First-principles data

We ran PBEsol at r2SCAN's lattice on interstitial lithium neighboring silicon-site boron in α-quartz silicon dioxide (space group P3₂21, #154) (charge 0, C1 but nearly C2 symmetry, local vibrational mode: the 3rd highest of 4, in a phonon gap) (remark: its lab check passed, but had no case like this) and found that its harmonic wavenumber ν̃ is 924 cm-1.
We ran RPBE at r2SCAN's lattice on interstitial oxygen neighboring an aluminum substitutional in diamond cubic silicon (space group Fd3̄m, #227) (charge +1, C2v symmetry, local vibrational mode: the 3rd highest of 3) and found that its harmonic wavenumber for a supercell of 64 lattice sites with single-k-point sampling is 532 cm-1.
When interstitial hydrogen neighboring a boron vacancy in h-boron nitride (space group P6₃/mmc, #194) (at the measured lattice, charge 0, Cs symmetry, local vibrational mode: the only one, mainly a stretch of N-H) is calculated with RPBE, the harmonic wavenumber ν̃ is 3279 cm-1.
We ran RPBE at r2SCAN's lattice on C on Al's site next to C on Al's site in alpha-Al2O3 (space group R-3c) (charge -4, C1 symmetry, local vibrational mode: the 2nd highest of 5, shared by the defect's C and C) (remark: its lab check passed, but had no case like this) and found that its harmonic wavenumber ν̃ is 1372 cm-1.
When interstitial hydrogen neighboring silicon-site magnesium in 4H-silicon carbide (4H polytype, charge 0, C1 but nearly Cs symmetry, local vibrational mode: the highest of 3, mainly a stretch of C-H) is calculated with DFT-r2SCAN (remark: a nearby empty level may soften the modes too much; rough, as the stretch pulls hard on its neighbours), the harmonic wavenumber ν̃ is 3200 cm-1, the harmonic wavenumber for a supercell of 96 lattice sites with single-k-point sampling is 3144 cm-1, the ω_harm (defect H → D) is 2337 cm-1 and the harmonic frequency with ¹³C replacing one ¹²C atom 1.08 Å from the defect's H is 3193 cm-1.
When zirconium-site silicon neighboring zirconium-site niobium in monoclinic zirconium dioxide (space group P2₁/c, #14) (charge -1, C1 symmetry, local vibrational mode: the highest of 2, mainly a stretch of O-Si) is calculated with PBEsol at r2SCAN's lattice (remark: its lab check passed, but had no case like this), the harmonic wavenumber ν̃ is 897 cm-1.
We ran RPBE at r2SCAN's lattice on indium-site silicon neighboring oxygen-site nitrogen in bixbyite indium(III) oxide (charge 0, C1 symmetry, local vibrational mode: the 2nd highest of 7 found about its light atoms, mainly a stretch of O-Si) (remark: its lab check passed, but had no case like this; the structure may be metastable in r2SCAN) and found that its harmonic wavenumber ν̃ is 719 cm-1.
We ran DFT-PBEsol on the band of the rock of CH3 bonded to N (the 2nd highest in wavenumber of 3 such; one mode per cell) at the reacting site after the step Ge-H* + SiMe3(NMe2) → Ge-NMe2* + SiHMe3 on H-passivated Ge(100)-2×1 surface made up of H–Ge–Ge–H dimers (cell area 1.3 nm²) (remark: the product may have lower forms) and found that its band position (harmonic approximation) is 1097 cm-1.
We ran r2SCAN+rVV10 on the band of the torsion of CH3 bonded to N (mixed with the torsion of CH3 bonded to Si; the lower in wavenumber of 2 such; one mode per cell) at the reacting site after the step O-H* + SiMe2(NMe2)2 → O-SiMe2(NMe2)* + HNMe2 on HfO₂(1̄11) (monoclinic, hydroxylated, terminal OH 2.3/nm², bridging OH 2.3/nm²) (cell area 1.3 nm²) (remark: such values missed their lab check in r2SCAN+rVV10; the product may have lower forms) and found that its band position (harmonic approximation) is 308 cm-1 and its harmonic vibrational frequency upon H-to-D isotopic substitution is 234 cm-1.
When the band of the twist of NH2 bonded to two Si (one mode per cell) at the reacting site after the step N-MoCl4* + NH3 → N-MoCl3(NH2)* + HCl (earlier: MoCl5 binds at N-H and loses Cl as HCl; one surface proton had also moved) on (0001) surface of β-Si₃N₄ bearing 6.0 NH₂ and 6.0 NH per square nanometer (cell area 1.5 nm²) is calculated with DFT-PBEsol (remark: such values missed their lab check in r2SCAN+rVV10; the product may have lower forms), the band position (harmonic approximation) is 1141 cm-1.
We ran ωB97X-D3(BJ) on gaseous SO2⁺ (doublet, cation of: sulfur dioxide) and found that its ω_1 (harmonic, 3 modes in ascending order) is 427 cm-1, its ω_2 (harmonic, 3 modes in ascending order) is 1180 cm-1 and its ω_3 (harmonic, 3 modes in ascending order) is 1341 cm-1.
We ran rev-vdW-DF2 on the band of the rock of CH3 bonded to C (mixed with the rock of CH2 bonded to C and N; the 3rd highest in wavenumber of 3 such; 2 modes per cell) at the reacting site after the step N-H* + Hf(NEtMe)4 → N-Hf(NEtMe)3* + HNEtMe on AlN(10-10), with one NH2 on each top Al and one H on each top N (0.9 nm² cell) (remark: the product may have lower forms) and found that its intensity-weighted harmonic frequency ΣI_iω_i/ΣI_i is 767 cm-1.